Simulation summary

Q: What does r2SCAN+U give for layered double perovskite La2CuSnO6?
A: The largest spin moment within a sphere is 0.63 μB, the mean spin splitting in the top 1 eV of filled states is 0.011 eV, the mean spin splitting in the bottom 1 eV of empty states is 0.004 eV and the best other order less best altermagnet is 0.0 meV per magnetic atom.